splitting of an adsorbed O₂ molecule into 2 O adatoms on O-precovered Ru(0001), initial O coverage 5.9 nm⁻², 1.02 nm² cell / harmonic transition-state theory on RPBE//rev-vdW-DF2 (remark: no saddle, as the path falls straight to the products) / decadic logarithm of the forward rate coefficient in s⁻¹ at 200 °C 13.0 / decadic logarithm of the forward rate coefficient in s⁻¹ at 300 °C 13.1 / decadic logarithm of the forward rate coefficient in s⁻¹ at 400 °C 13.1 / log10 of the reverse rate constant in s⁻¹ at 300 °C, per site at unit coverages -9.7
elementary step *AlF → *Al + *F on Mo(321) / harmonic transition-state theory on rev-vdW-DF2 (remark: this method missed its lab check on barriers) / decadic logarithm of the forward rate coefficient in s⁻¹ at 200 °C 7.7 / decadic logarithm of the forward rate coefficient in s⁻¹ at 300 °C 8.5 / decadic logarithm of the forward rate coefficient in s⁻¹ at 400 °C 9.0 / log10 of the reverse rate constant in s⁻¹ at 300 °C, per site at unit coverages 7.4 / log10 of the reaction probability per incident gas molecule at 300 °C 0.0